Calculated properties

With MACE-MPA-0 (machine-learned potential), we obtain for TaW (space group Cmmm) (ε_[010] = -1.5%, uniaxial) an E$_{strained}$ − E$_{unstrained}$ of 2.943 meV/atom and a uniaxial stress (tension positive) of -3.689 GPa.

With PET-OMAD-S (machine-learned potential), we obtain for ZrSiO4 (space group I41/amd) (+0.5% biaxial strain in the (100) plane) an E$_{strained}$ − E$_{unstrained}$ of 0.863 meV/atom and an average in-plane normal stress (+ tensile, − compressive) of 2.498 GPa.

With MACE-MPA-0 (machine-learned potential), we obtain for Al$_8$C$_3$Si$_3$ (space group Cm) (+2% (001) biaxial strain) an E$_{strained}$ − E$_{unstrained}$ of 4.336 meV/atom and an average in-plane normal stress (+ tensile, − compressive) of 2.283 GPa.

Calculations on ordered Hf$_{0.25}$Ti$_{0.75}$O$_2$ (space group Cm) (+4.5% shear deformation between [100] and [010]) with DFT (PBEsol) yield an E$_{strained}$ − E$_{unstrained}$ of 2.815 meV/atom and a shear stress τ of 1.618 GPa.

Calculations on Mo$_4$IrPt$_3$ (space group Pmm2) (-2.25% (001) biaxial strain) with PET-MAD-S 1.6 (machine-learned potential) yield an E$_{strained}$ − E$_{unstrained}$ of 26.79 meV/atom and an average in-plane normal stress (+ tensile, − compressive) of -13.34 GPa.

Calculations on SrTiO$_3$ (strontium titanate) (space group Amm2) ([100] axis strained by +1.6%, remaining dimensions unchanged) with rigid-ion Morse (force field) (remark: doubtful) yield an E$_{strained}$ − E$_{unstrained}$ of 2.346 meV/atom and a uniaxial stress (tension positive) of 3.772 GPa.

Calculations on TaNbV$_2$O$_{10}$ (space group Amm2) (+3% (001) biaxial strain) with DFT (PBE) yield an E$_{strained}$ − E$_{unstrained}$ of 13.94 meV/atom and an average in-plane normal stress (+ tensile, − compressive) of 4.883 GPa.

With PET-OMat-S (machine-learned potential), we obtain for chalcopyrite silver gallium sulfide (+3% (001) biaxial strain, out-of-plane dimension fixed) an E$_{strained}$ − E$_{unstrained}$ of 14.98 meV/atom and an average in-plane normal stress (+ tensile, − compressive) of 3.397 GPa.